{"formula": "zinc-blende FeN(110) surface", "sg": "F-43m", "case": "10.3 Å thin film", "xc": "DFT-LDA", "remark": "doubtful", "work function [eV]": 5.48}
{"formula": "CoAl", "case": "(110) slab, thickness of about 8 Å, with substitution of the outermost Al by Ti", "xc": "GGA-PBEsol", "work function [eV]": 4.74}
{"formula": "BaAl4(100) surface", "sg": "I4/mmm", "case": "9.1 Å thin film", "xc": "GGA-PBEsol", "work function [eV]": 3.53}
{"formula": "NbWSi4(010) surface", "sg": "Cmmm", "case": "12.1 Å thin film", "xc": "r2SCAN+rVV10", "work function [eV]": 4.42}
{"formula": "ScInN2(11-20) surface", "sg": "R-3m", "case": "8.2 Å thin film", "xc": "GGA-PBE", "work function [eV]": 4.00}
{"formula": "CaBiS2F", "case": "Br substituting for S (4-fold site) in a sheet, 25% Br", "xc": "PBE+D3(BJ)", "remark": "doubtful", "work function [eV]": 5.71}
{"formula": "CuSn4", "case": "(110) slab, ≈8-Å-thick layer", "xc": "r²SCAN", "work function [eV]": 4.17}
{"formula": "Ru2Al3", "case": "(001) film, about 7 Å thick", "xc": "r²SCAN", "work function [eV]": 3.40}
{"formula": "HfTa2NbC4(010) surface", "sg": "C2/m", "case": "7.9 Å thin film", "xc": "GGA-PBEsol", "work function [eV]": 3.83}
{"formula": "CuSnO2", "sg": "P4mm", "case": "sheet, 2 layers", "xc": "DFT-LDA", "remark": "doubtful", "work function [eV]": 5.56}
{"formula": "Sc2S2Se(100) surface", "sg": "I-4m2", "case": "9.4 Å thin film", "xc": "DFT-LDA", "work function [eV]": 5.46}
{"formula": "In", "sg": "I4/mmm", "case": "(100) surface, 10.1 Å film", "xc": "r²SCAN", "work function [eV]": 3.88, "experiment": "In (I4/mmm): work function = 4.1 eV"}
{"formula": "Ni2GeSi", "sg": "P21/m", "case": "(001) surface, 5.7 Å film", "xc": "DFT-LDA", "work function [eV]": 4.48}
{"formula": "WMo(010) surface", "sg": "Imma", "case": "6.7 Å thin film", "xc": "GGA-PBEsol", "work function [eV]": 4.86}
{"formula": "CoNiGe2(010) surface", "sg": "Pmc21", "case": "11.9 Å thin film", "xc": "GGA-PBE", "work function [eV]": 4.40}
{"formula": "CrNbC2(11-20) surface", "sg": "P-6m2", "case": "8.7 Å thin film", "xc": "GGA-PBEsol", "remark": "doubtful", "work function [eV]": 3.92}
{"formula": "CuAlTe2(11-20) surface", "sg": "R-3m", "case": "6.0 Å thin film", "xc": "GGA-PBEsol", "work function [eV]": 4.51}
{"formula": "HfTiSi2(010) surface", "sg": "P21/m", "case": "7.4 Å thin film", "xc": "GGA-PBEsol", "work function [eV]": 3.83}
{"formula": "VCoSi", "case": "(110) slab, film thickness ~12 Å, plane indexed on the ordered lattice, Ga replacing the outermost Si atoms", "xc": "GGA-PBE", "work function [eV]": 4.46}
{"formula": "TiSSe", "sg": "P3m1", "case": "two-dimensional (2D) nanosheet, 3 monolayers", "xc": "DFT-LDA", "remark": "doubtful", "work function [eV]": 5.78}
{"formula": "NiSi(001) surface", "sg": "Pmmn", "case": "18.7 Å thin film", "xc": "RPBE", "work function [eV]": 4.53, "experiment": "NiSi (Pnma): work function = 4.7 eV"}
{"formula": "hexagonal Pd2Si(10-10) surface", "case": "5.6 Å thin film", "xc": "r²SCAN", "work function [eV]": 4.71, "experiment": "Pd2Si (P-62m): work function = 5.1 eV"}
{"formula": "trigonal Te(0001) surface", "case": "13.9 Å thin film", "xc": "LAK", "work function [eV]": 4.52, "experiment": "Te (P3121): work function = 4.73 eV (thermal work function)"}
{"formula": "Hf3Zr3SiC2N3(010) surface", "sg": "Cm", "case": "15.0 Å thin film", "xc": "GGA-PBEsol", "work function [eV]": 3.01}
{"formula": "MgCd", "sg": "Pmma", "case": "(110) surface, 8.2 Å film", "xc": "GGA-PBE", "work function [eV]": 3.81}
{"formula": "WVN2(10-10) surface", "sg": "P-3m1", "case": "7.3 Å thin film", "xc": "WC", "work function [eV]": 4.46}
{"formula": "WMoS4", "case": "Bi_Mo center in a sheet, doped with 25% bismuth", "xc": "DFT-LDA", "work function [eV]": 5.75}
{"formula": "HfCr2(10-10) surface", "sg": "P63/mmc", "case": "13.0 Å thin film", "xc": "GGA-PBEsol", "work function [eV]": 3.76}
{"formula": "rock-salt ScS(110) surface", "sg": "Fm-3m", "case": "5.5 Å thin film", "xc": "r²SCAN", "work function [eV]": 2.74}
{"formula": "SnMgO2(100) surface", "sg": "P4/nmm", "case": "7.8 Å thin film", "xc": "GGA-PBE", "work function [eV]": 4.41}
{"formula": "Mg3Ru2(001) surface", "sg": "P4132", "case": "6.9 Å thin film", "xc": "GGA-PBEsol", "work function [eV]": 3.91}
{"formula": "VS2", "sg": "P-3m1", "case": "sheet, 1 layer", "xc": "PBE+D3(BJ)", "work function [eV]": 5.46}